First-principles data

LDA on r²SCAN+rVV10 geometries run on the 180° domain wall on (10-10) in wurtzite InN, the zigzag inversion boundary IDB*, at +2% biaxial strain across the polar axis (remark: not checked against measurements; one structure has almost no gap) finished: domain wall energy per unit area = 200.7 mJ/m², barrier to domain-wall propagation by one step, whole wall moving together = 295.8 mJ/m²
LDA on r²SCAN+rVV10 geometries run on the 180° domain wall on (10-10) in wurtzite GaN, the zigzag inversion boundary IDB* (remark: not checked against measurements) finished: domain wall energy per unit area = 348.8 mJ/m², barrier to domain-wall propagation by one step, whole wall moving together = 566.7 mJ/m²
LDA on r²SCAN+rVV10 geometries run on the 180° domain wall on (010) in polar orthorhombic (Pca21) Zr0.986Si0.014O2, with the tetragonal pattern kept and the polar layers in register, one random arrangement of 216 sites (remark: not checked against measurements; a lower form on the path isn't counted) finished: domain wall energy per unit area = 245 mJ/m²
PBEsol on r²SCAN+rVV10 geometries run on the 180° domain wall on (10-10) in wurtzite Al0.667Gd0.333N, the zigzag inversion boundary IDB*, one random arrangement of 216 sites (remark: not checked against measurements; the walls aren't all flat) finished: domain wall energy per unit area = 98 mJ/m², mean energy barrier for one-step propagation of a planar domain wall = 342 mJ/m²